DFT results

Within ωB97M-V/SMD//B3LYP-D4 with no outer waters, [Ni(C2H4NO2)2(H2O)2] in aqueous solution (octahedral, triplet, ligand bound by 2 amine N and 2 carboxyl O; ligand, in any protonation state: glycinate) is found to have an IAO charge on Ni of 1.34 e, a mean intrinsic atomic orbital charge per glycinate ligand of -0.75 e, a mean net charge per inner-sphere water molecule in the intrinsic atomic orbital basis of 0.08 e, a partial charge on the most positive H atom from intrinsic atomic orbital analysis of 0.429 e and a spin population ρ_s(Ni) of 1.74.

Within ωB97M-V/SMD//B3LYP-D4 with no outer waters, aqueous-phase [Ni(H3SiO4)(H2O)5]+ (octahedral, triplet, ligand bound by 1 O, protonated at O ×3; ligand, in any protonation state: silicate) is found to have an IAO charge on Ni of 1.40 e, a q_IAO(H3SiO4 ligand) of -0.74 e, a mean net charge per inner-sphere water molecule in the intrinsic atomic orbital basis of 0.07 e, a partial charge on the most positive H atom from intrinsic atomic orbital analysis of 0.433 e and a spin population ρ_s(Ni) of 1.78.

the aqueous species Ni(C2H3N3)2(H2O)4²⁺ (octahedral, triplet, ligand bound by 2 ring N, protonated at ring N ×2; ligand, in any protonation state: 1,2,4-triazole) was studied in ωB97M-V/SMD//B3LYP-D4 with no outer waters, where its IAO charge on Ni equals 1.37 e, its mean intrinsic atomic orbital charge per 1,2,4-triazole ligand equals 0.16 e, its mean net charge per inner-sphere water molecule in the intrinsic atomic orbital basis equals 0.08 e, its partial charge on the most positive H atom from intrinsic atomic orbital analysis equals 0.434 e and its spin population ρ_s(Ni) equals 1.76.

Within ωB97M-V/SMD//B3LYP-D4 with no outer waters, aqueous-phase [Ni(C6H5O)(H2O)5]+ (octahedral, triplet, ligand bound by 1 phenolic O; ligand, in any protonation state: phenolate) is found to have an IAO charge on Ni of 1.40 e, an intrinsic atomic orbital charge on the phenolate ligand of -0.82 e, a mean net charge per inner-sphere water molecule in the intrinsic atomic orbital basis of 0.09 e, a partial charge on the most positive H atom from intrinsic atomic orbital analysis of 0.433 e and a spin population ρ_s(Ni) of 1.77.

[Ni(C6H4O2)(H2O)4] in aqueous solution (octahedral, triplet, ligand bound by 2 phenolic O; ligand, in any protonation state: catecholate) was studied in ωB97M-V/SMD//B3LYP-D4 with no outer waters (remark: a structure keeps a stray imaginary mode), where its IAO charge on Ni equals 1.37 e, its intrinsic atomic orbital charge on the catecholate ligand equals -1.68 e, its mean net charge per inner-sphere water molecule in the intrinsic atomic orbital basis equals 0.08 e, its partial charge on the most positive H atom from intrinsic atomic orbital analysis equals 0.431 e and its spin population ρ_s(Ni) equals 1.76.

Within ωB97M-V/SMD//B3LYP-D4 with no outer waters, the aqueous species Ni(C2H7NO)(H2O)4²⁺ (octahedral, triplet, ligand bound by 1 alcohol OH and 1 amine N, protonated at coordinated alcohol O; ligand, in any protonation state: ethanolamine) is found to have an IAO charge on Ni of 1.38 e, an intrinsic atomic orbital charge on the ethanolamine ligand of 0.25 e, a mean net charge per inner-sphere water molecule in the intrinsic atomic orbital basis of 0.09 e, a partial charge on the most positive H atom from intrinsic atomic orbital analysis of 0.435 e and a spin population ρ_s(Ni) of 1.76.

Within ωB97M-V/SMD//B3LYP-D4 with no outer waters, aqueous [Ni(C2H5O7P2)(H2O)4]⁻ (octahedral, triplet, ligand bound by 2 phosphoryl O, protonated at alcohol O and phosphoryl O; ligand, in any protonation state: 1-hydroxyethane-1,1-diphosphonate) is found to have an IAO charge on Ni of 1.39 e, an intrinsic atomic orbital charge on the 1-hydroxyethane-1,1-diphosphonate ligand of -2.54 e, a mean net charge per inner-sphere water molecule in the intrinsic atomic orbital basis of 0.04 e, a partial charge on the most positive H atom from intrinsic atomic orbital analysis of 0.431 e and a spin population ρ_s(Ni) of 1.77.